Computed values

optB88-vdW run on Lu2Ni2In [P4/mbm, tetragonal] (remark: doubtful) finished: DOS within ~0.2 eV of E_F = 0.630 states/eV per atom
rev-vdW-DF2 run on Cu2MoCl6 [R-3, rhombohedral] finished: DOS within ~0.2 eV of E_F = 0.486 states/eV per atom, spin polarisation in the vicinity of the Fermi level = 99.99 %, maximum local spin moment = 1.749 Bohr magnetons
DFT-PBEsol run on Ti2Nb, (001) thin film, ≈13 Å thick, Ti → Hf substitution at the outermost Ti sites finished: DOS within ~0.2 eV of E_F = 1.585 states/eV per atom
BLYP run on (100) Ag2Cu5 surface [I4/mmm, tetragonal], 5.5-Å-thick slab finished: DOS within ~0.2 eV of E_F = 0.298 states/eV per atom
DFT (r2SCAN) run on (001) Au2Cu3 surface [Immm, orthorhombic], 14.6-Å-thick slab finished: DOS within ~0.2 eV of E_F = 0.285 states/eV per atom
HISS run on SrCu2As2, (100) film, about 11 Å thick (on the ordered crystal's own axes), with Ag for the outermost Cu finished: DOS within ~0.2 eV of E_F = 0.247 states/eV per atom
DFT (r2SCAN) run on (11-20) CaAu2AgAl2 surface [P-3m1, trigonal], 6.6-Å-thick slab finished: DOS within ~0.2 eV of E_F = 0.447 states/eV per atom
DFT (r2SCAN) run on Mg3Zn2In [P4/mmm], (110) surface, 9.2 Å film (remark: doubtful) finished: DOS within ~0.2 eV of E_F = 0.443 states/eV per atom